Formula & Symmetry & System & Method & Remark & Result \\
\hline
AlB2-type B2Nb & - & - & PBE & - & ρ0λ within the basal plane 6.110 10⁻¹⁶ Ω m²; ρλ along the c-axis 5.879 10⁻¹⁶ Ω m² \\
Co6FeMn & Fm-3m, No. 225 & - & PBEsol & - & DOS within ~0.2 eV of EF 1.512 states/eV per atom; spin polarisation in the vicinity of the Fermi level -22.64 %; maximum local spin moment 2.574 μB \\
La2MgO6Si & P4/mmm, No. 123 & - & PBEsol & doubtful & hole effective mass (harmonic mean over directions) 0.997 m0 \\
FNaNb4O5 & P4/mmm, No. 123 & +2% (001) biaxial strain, out-of-plane dimension fixed & r2SCAN & - & mean NN distance 2.185 Å; minimum distance from F to its nearest neighbors 2.150 Å; maximum first-shell F–neighbour separation r_max 2.150 Å \\